Computed values

[DFT (r2SCAN)] SrCuIn in C2/m: absorption of a small sphere in water (400 to 700 nm) = 31 μm²/μm³, absorption of a small sphere in water (700 to 1350 nm) = 5.1 μm²/μm³
[r2SCAN+U] CsPbMoF6 in Imma: effective density of valence states at 300 K = 9.3e+19 per cm³, distance to the next valence band of its spin = 0.00 eV, distance to the valence top of the other spin = 1.27 eV
[DFT (r2SCAN)] SrZnSn2 in P2_1/m: permittivity at 633 nm (ε1) = 7.2, permittivity at 633 nm (ε2) = 17
[DFT (r2SCAN)] V3CAs in Cmcm: resistivity times mean free path along worst axis = 17.6 ×10⁻¹⁶ Ω m²
[r2SCAN+U] K2UBr5 in Pnma: bulk modulus = 18 GPa
[DFT (r2SCAN)] La6Ir2C in P2_1/c: mean Bader basin volume (La) = 27.6 Å³, mean Bader basin volume (Ir) = 35.7 Å³, mean Bader basin volume (C) = 17.6 Å³
[r2SCAN+rVV10] CaSb3Se6 in P2_1/m: volume = 27.1 Å³/atom
[DFT (r2SCAN)] LiPuRuRh in F-43m: absorption of a small sphere in water (400 to 700 nm) = 9.5 μm²/μm³, absorption of a small sphere in water (700 to 1350 nm) = 3.8 μm²/μm³
[DFT (r2SCAN)] VRuRhIr in Pmmm: states at the Fermi level = 0.75 per eV per atom
[r2SCAN+rVV10] Rb3Sc3CrSe8 in R-3m: site moments (Cr) = 2.91 μB
[DFT (r2SCAN)] ScCo6Zn6 in Immm: magnetic moment = 0.67 μB/atom
[r2SCAN+rVV10 shifted to the HSE06 gap] C11H15N5O2 in P-1: refractive index at 589 nm (at 40° from b) = 1.55, refractive index at 589 nm (at 3° from c) = 1.80, refractive index at 589 nm (at 26° from a) = 1.91